Calculated properties

## (010)-oriented orthorhombic Ge$_{2}$N$_{2}$O surface [Cmc2$_{1}$], 8.8 Å thick film
DFT (PBEsol) results
theoretical band gap: 1.60 eV

## hexagonal tungsten carbide (WC) [P6$_{3}$/mmc], (10$\bar{1}$0) facet, 5.1 Å thick film
DFT (PBE) results
theoretical band gap: 0.00 eV
measured: bulk WC (P-6m2): band gap 0 eV (a metal, no gap)